DFT results

We ran r2SCAN meta-GGA on Ca4 Mg1 Te5 in Immm ((001) biaxial strain, ε = -1%) and found that its unit-cell edge length a is 4.396 Å, its b-axis lattice constant is 6.265 Å, its unit-cell edge length c is 22.40 Å, its theoretical density is 4.428 g/cm³, its mean nearest-neighbour (NN) spacing is 3.096 Å and its distance from magnesium to the closest atom in its first coordination shell is 3.020 Å.
When NbRh3 in Pm-3m (-2% biaxial strain in the (111) plane) is calculated with r2SCAN meta-GGA (remark: without LO-TO splitting), the highest phonon wavenumber at q = 0 (without LO–TO splitting) is 254 cm^-1.